DFT results

Compound, Symmetry, Theory, Remark, Heat of formation [eV per atom]
BeSnPBi, Cc, vdW-DF2, -, -0.01
Cu2ZnPbS4, Ama2, DFT (LDA), doubtful: it includes the strain energy of another functional's geometry, -0.40
PdCo3GeSi3, R3, DFT-r2SCAN, -, -0.29
W2VMoS8, Imm2, DFT-r2SCAN, doubtful: it includes the strain energy of another functional's geometry, -0.93